Simulation summary

intermetallic W$_{3}$Pd$_{2}$ [I4/mmm, No. 139], ε$_{biax}$ = +2% in the (110) plane | PBEsol | DOS within ~0.2 eV of E$_{F}$: 0.771 states/eV per atom | average in-plane stress (tensile positive): 2.326 GPa
hafnium platinum germanide (Hf$_{2}$PtGe) [P2$_{1}$/m, No. 11], fixed Hf$_{2}$CoGe cell | AM05 | DOS within ~0.2 eV of E$_{F}$: 0.594 states/eV per atom
TiNi2Sb [Fm-3m] | LDA | DOS within ~0.2 eV of E$_{F}$: 0.560 states/eV per atom | average Fermi velocity: 3.889 10⁵ m/s
YMnGe2 [Cmcm] | rMS-RPBEl (remark: not the ground state) | DOS within ~0.2 eV of E$_{F}$: 0.457 states/eV per atom | spin polarization P close to the Fermi level: -17.02 % | maximum local spin moment: 2.308 μ_B
intermetallic Zr$_{3}$Nb$_{3}$Ir$_{2}$ [Pmm2, No. 25] | SOGGA11 | DOS within ~0.2 eV of E$_{F}$: 0.864 states/eV per atom
SbInPAs [R3m, No. 160] | HSEsol (remark: doubtful: the cells may differ in a second way, such as a distortion that only some of them made, so their differences needn't come from the stated change) | DOS within ~0.2 eV of E$_{F}$: 0.077 states/eV per atom
intermetallic Mo$_{3}$Al [Fm$\bar{3}$m, No. 225] | r2SCAN | DOS within ~0.2 eV of E$_{F}$: 0.803 states/eV per atom | average Fermi velocity: 4.622 10⁵ m/s | G$_{VRH}$: 68.51 GPa | Hill Young's modulus E$_{H}$: 186.8 GPa | C$_{11}$: 271.8 GPa | C$_{12}$: 206.2 GPa
intermetallic MnGa$_{2}$Al$_{6}$ [P$\bar{6}$2m, No. 189], +2% [0001] uniaxial strain, lateral dimensions fixed | PBEsol (remark: doubtful) | DOS within ~0.2 eV of E$_{F}$: 0.363 states/eV per atom
intermetallic Rh$_{2}$Ni [P$\bar{3}$m1, No. 164] | LDA | DOS within ~0.2 eV of E$_{F}$: 1.657 states/eV per atom | average Fermi velocity: 3.377 10⁵ m/s | spin polarization P close to the Fermi level: -12.75 % | maximum local spin moment: 0.376 μ_B
Nb$_{2}$V$_{2}$CN$_{3}$ [Cmmm, No. 65] | r2SCAN | DOS within ~0.2 eV of E$_{F}$: 0.564 states/eV per atom
GaPbBi2 [Fm-3m], on the lattice of GaSnBi2 | HSE12s+SOC (remark: doubtful) | DOS within ~0.2 eV of E$_{F}$: 0.474 states/eV per atom | average Fermi velocity: 9.607 10⁵ m/s
intermetallic Ag$_{2}$AuSn$_{4}$ [R$\bar{3}$m, No. 166], at a pressure of 2.5 GPa | LDA | DOS within ~0.2 eV of E$_{F}$: 0.429 states/eV per atom
intermetallic Mg$_{4}$CuGa [I422, No. 97], ε$_{biax}$ = +0.8% in the (110) plane | r2SCAN | DOS within ~0.2 eV of E$_{F}$: 0.333 states/eV per atom | average in-plane stress (tensile positive): 0.894 GPa
B2 IrAl [Pm$\bar{3}$m, No. 221], [110] axis strained uniaxially by +2% | r2SCAN | DOS within ~0.2 eV of E$_{F}$: 0.304 states/eV per atom | average Fermi velocity: 4.143 10⁵ m/s | strain energy per atom: 5.786 meV per atom | uniaxial stress (tension positive): 6.698 GPa
magnesium zirconium nitride (MgZr$_{4}$N$_{5}$) [Immm, No. 71], ε$_{biax}$ = +1.5% in the (001) plane | vdW-DF-C09 | DOS within ~0.2 eV of E$_{F}$: 0.255 states/eV per atom
intermetallic NbMo$_{8}$ [I4/mmm, No. 139] | PBEsol | DOS within ~0.2 eV of E$_{F}$: 0.540 states/eV per atom
PtS2 [Pnnm] | PBEsol | DOS within ~0.2 eV of E$_{F}$: 0.426 states/eV per atom | G$_{VRH}$: 26.84 GPa | Hill Young's modulus E$_{H}$: 75.50 GPa | ν$_{H}$: 0.406 | longitudinal wave speed c$_{L}$ in a polycrystal: 4.558 km s⁻¹ | speed of sound (shear waves, polycrystal): 1.811 km s⁻¹
intermetallic W$_{2}$Au [I4/mmm, No. 139] | OFR2 | DOS within ~0.2 eV of E$_{F}$: 0.674 states/eV per atom | average Fermi velocity: 5.198 10⁵ m/s
intermetallic MgMnRu$_{4}$Ga$_{2}$ [P4/mmm, No. 123], at a pressure of 7.5 GPa | GAM | DOS within ~0.2 eV of E$_{F}$: 0.790 states/eV per atom | spin polarization P close to the Fermi level: 32.32 % | maximum local spin moment: 3.241 μ_B
MnFe2In [P4/mmm] | r2SCAN | DOS within ~0.2 eV of E$_{F}$: 0.765 states/eV per atom | average Fermi velocity: 3.051 10⁵ m/s | spin polarization P close to the Fermi level: -50.25 % | C$_{11}$: 112.9 GPa | C$_{12}$: 113.8 GPa | C$_{13}$: 64.67 GPa
magnesium lanthanum nickel antimonide (MgLaNi$_{2}$Sb$_{2}$) [P$\bar{3}$m1, No. 164] | r2SCAN | DOS within ~0.2 eV of E$_{F}$: 0.505 states/eV per atom
sodium manganese iodide (Na$_{2}$MnI$_{6}$) [Fm$\bar{3}$m, No. 225] | optB86b-vdW | DOS within ~0.2 eV of E$_{F}$: 0.365 states/eV per atom | spin polarization P close to the Fermi level: 21.38 % | maximum local spin moment: 3.265 μ_B
IrRu7 [Fm-3m], +2.25% shear strain between [110] and [001] | TM | DOS within ~0.2 eV of E$_{F}$: 1.005 states/eV per atom
titanium niobium hafnium silicide (Ti$_{2}$NbHfSi$_{4}$) [Pmmm, No. 47], fixed Ti$_{2}$NbVSi$_{4}$ cell | HSE06 | DOS within ~0.2 eV of E$_{F}$: 0.362 states/eV per atom
scandium rhodium germanide (ScRhGe) [P$\bar{6}$2m, No. 189], [11$\bar{2}$0] axis strained uniaxially by -1.6% | r2SCAN+rVV10 | DOS within ~0.2 eV of E$_{F}$: 0.340 states/eV per atom | strain energy per atom: 2.732 meV per atom | uniaxial stress (tension positive): -3.435 GPa
TaMnPd6 [P4/mmm], at 5 GPa | r2SCAN | DOS within ~0.2 eV of E$_{F}$: 0.282 states/eV per atom | spin polarization P close to the Fermi level: 19.44 % | maximum local spin moment: 4.330 μ_B | μ$_{orb}$ of the most magnetic element: 0.010 μ_B
titanium tantalum tungsten carbide (Ti$_{2}$Ta$_{2}$W$_{2}$C$_{3}$) [C2/m, No. 12] | PBEsol (remark: doubtful) | DOS within ~0.2 eV of E$_{F}$: 0.346 states/eV per atom
intermetallic RhPd$_{2}$Pt$_{2}$ [C2/m, No. 12] | SCAN+rVV10 | DOS within ~0.2 eV of E$_{F}$: 1.734 states/eV per atom
nickel cobalt selenide (NiCoSe$_{3}$) [Cmc2$_{1}$, No. 36] | mBEEF | DOS within ~0.2 eV of E$_{F}$: 0.598 states/eV per atom
Ti$_{2}$GaC MAX phase, ε$_{biax}$ = -1.5% in the (11$\bar{2}$0) plane | PBEsol | DOS within ~0.2 eV of E$_{F}$: 0.335 states/eV per atom | strain energy per atom: 7.751 meV per atom | average in-plane stress (tensile positive): -5.468 GPa
CdGa2 [I4/mmm] | OFR2 (remark: doubtful) | DOS within ~0.2 eV of E$_{F}$: 0.408 states/eV per atom | average Fermi velocity: 11.83 10⁵ m/s
intermetallic CaIrInSn [Cmc2$_{1}$, No. 36], at a pressure of 2 GPa | r2SCAN | DOS within ~0.2 eV of E$_{F}$: 0.423 states/eV per atom | G$_{VRH}$: 42.89 GPa | Hill Young's modulus E$_{H}$: 111.4 GPa | ν$_{H}$: 0.298 | longitudinal wave speed c$_{L}$ in a polycrystal: 4.101 km s⁻¹ | speed of sound (shear waves, polycrystal): 2.198 km s⁻¹